Calculated properties

At the DFT (r2SCAN) level, tetragonal AlSc₃N₄ (space group P4/mmm) shows a volume of 11 Å³/atom.
According to SevenNet-0+D3(BJ) (machine-learned potential), orthorhombic Ta₂LiKO₆ (space group Pmm2) has a volume of 13 Å³/atom.